formula & case & functional & remark & nuclear quadrupole coupling constant C_Q of ¹⁷O [MHz] \\
\hline
amorphous In-Ga-Zn-O (In:Ga:Zn = 5:1:6) & O atom (bonded to 2 In and 1 Ga; 2.95 Å from the defect) at an O vacancy with one H 2.7 Å away (charge -1; as H on metal; the missing O was bonded to 2 In and 2 Zn; the metals nearest to the vacant site are In at 1.7 Å, Zn at 1.9 Å, In at 2.0 Å, Zn at 2.7 Å and Ga at 3.6 Å) & LAK on r²SCAN geometries & such values missed their lab check; a learned potential made the glass; it may ionize in a larger cell; metals trap two of the electrons, and in HSE06 such forms are almost never as stable as charge +1 & 4.79 \\
amorphous indium gallium oxide with an atomic In:Ga ratio of 1:1 & O atom (bonded to 3 In and 1 Ga; to 2 In and 2 Ga without the defect; 4.00 Å from the defect) at an O vacancy with one H 3.2 Å away (charge -1; as H on metal; the missing O was bonded to 1 In and 2 Ga; the metals nearest to the vacant site are In at 1.7 Å, Ga at 1.7 Å, Ga at 2.2 Å, Ga at 2.6 Å and Ga at 3.5 Å) & HSE06 on r²SCAN geometries & such values missed their lab check; a learned potential made the glass; metals trap two of the electrons, and in HSE06 such forms are almost never as stable as charge +1; includes a lasting rearrangement of the glass & 2.07 \\